First-principles data

NaGdSe2 (space group R-3m) / HSEsol / calculated band gap E_g: 2.27 eV
SrAg2GeS2Se2 (space group P2_12_12) / DFT-PBEsol / E_form: -0.70 eV atom⁻¹
Cu3In2 (space group Cmce) / DFT (r2SCAN) / calculated band gap E_g: 0.00 eV
CaYPd4Si2P2 (space group P4mm), ε_[110] = +1%, uniaxial / SG4 / reflectance (589 nm): 47.00 % / 589 nm refractive index: 2.661 / extinction coefficient at 589 nm: 2.584 / 193 nm refractive index: 1.883 / extinction coefficient at 193 nm: 1.770
LuRuZn4 (space group F-43m) / PET-OMAD-S (machine-learned potential) (remark: without LO-TO splitting) / highest optical phonon frequency at Γ: 323 cm-1
Ba3MnBi2O9 (space group P-3m1) / TM / E_form: -2.12 eV atom⁻¹
Zr4FeIr3 (space group I4/mmm) / DFT-PBEsol (remark: without LO-TO splitting) / highest optical phonon frequency at Γ: 256 cm-1
MgCdSe2 (space group Amm2) / DD-r2SCANH / calculated band gap E_g: 2.90 eV
W2Co3Al (space group P4/mmm), lattice fixed to that of Ti2Co3Al / vdW-DF-C09 / net spin moment: 0.56 μ_B/atom
C16H22Br6F2As2Sn (space group P-1) / r2SCAN+D3(BJ) (remark: without LO-TO splitting) / highest optical phonon frequency at Γ: 3208 cm-1
BaAg2CuF8 (space group I-4) / MS-PBEl / net spin moment: 0.08 μ_B/atom
ZnPd2Ag (space group Fm-3m) / DFT-PBEsol / volume per atom: 14.7 Å^3/atom
VRu3 (space group P63/mmc), +3.6% shear strain between [0001] and [11-20] / DFT (LDA) / density of states within about 0.2 eV of the Fermi energy: 1.347 states/eV per atom
RhAgCu2 (space group Pmm2) / DFT-PBEsol / density of states within about 0.2 eV of the Fermi energy: 0.710 states/eV per atom / Hill-averaged shear modulus G_H: 55.29 GPa / VRH-averaged elastic modulus E: 150.2 GPa / ν_H: 0.359 / isotropic aggregate V_P: 4.884 km s⁻¹ / S-wave velocity of the polycrystalline material: 2.292 km s⁻¹
HfZr2PtSe8 (space group Pm) / PET-OMat-S+D3(BJ) (machine-learned potential) / energy per atom referenced to the P2/m atomic arrangement: -2.961 meV per atom
LiFeBr2I2 (space group C2), (001) plane strained biaxially by -1.5% / DFT (r2SCAN) / volume per atom: 35.6 Å^3/atom
W5Mo7 (space group P2/m), +2% biaxial strain in the (001) plane / r2SCAN-L / density of states within about 0.4 eV of the Fermi energy: 0.555 states/eV per atom
In3GaAs2Sb2 (space group Pmm2), +1% uniaxial strain along [010] / PET-OMat-S (machine-learned potential) / strain energy per atom: 0.587 meV per atom / σ_uniaxial (tensile > 0): 0.597 GPa
Zr2IrAu (space group Pmc2_1) / DFT-PBEsol / density of states within about 0.2 eV of the Fermi energy: 0.611 states/eV per atom
α-quartz GeO2 (space group P3121), -3% uniaxial strain along [0001], other dimensions held / DFT (r2SCAN) / electron effective mass m*: 0.40 m0
V3Co (space group Pm-3n), -2% uniaxial strain along [001] / hybrid DFT (HSE06) / calculated band gap E_g: 0.00 eV
Zr4RhCo (space group I422) / PET-OMat-S (machine-learned potential) / elastic stiffness constant C44: 14.62 GPa / ν_H: 0.454 / isotropic aggregate V_P: 4.088 km s⁻¹ / S-wave velocity of the polycrystalline material: 1.192 km s⁻¹ / Debye temperature (elastic): 150.9 K
TiTa3Nb2Ru6 (space group P4mm) / HISS / calculated band gap E_g: 0.00 eV
C16H4F10N4 (space group P-1), at 1 GPa / mBEEF / calculated band gap E_g: 2.35 eV
VMnGaC (space group P-6m2) / TASK / net spin moment: 0.74 μ_B/atom
BaIrRhO6 (space group P-31m) / DFT (LDA) (remark: doubtful: it includes the strain energy of another functional's geometry) / E_form: -1.64 eV atom⁻¹
NiPt6In (space group P4/mmm) / DFT-PBEsol / density of states within about 0.2 eV of the Fermi energy: 1.235 states/eV per atom
tantalum hemicarbide (space group I4/mcm) / DFT (r2SCAN) / density of states within about 0.2 eV of the Fermi energy: 0.426 states/eV per atom
LaYLu2O6 (space group P4/mmm) / vdW-DF-cx / electron effective mass m*: 0.70 m0
YAl2GaN4 (space group Cmmm) / DFT-PBEsol / incompressibility: 216 GPa
SbNO (space group Cc) / DFT-PBEsol / incompressibility: 19 GPa
Pt4Ag3 (space group I4/mmm) / DFT (r2SCAN) / density of states within about 0.2 eV of the Fermi energy: 0.951 states/eV per atom